First-principles data

Within r²SCAN, Mg at the Σ3(111)[1-10] coherent twin boundary in fcc Rh (substitutional at Rh site, 1.33 solute atoms/nm²) is found to have a closest Mg-Rh approach of 2.69 Å, a Bader charge of the Mg solute of 1.62 e and a change in grain boundary normal expansion with respect to the clean boundary of 0.01 Å.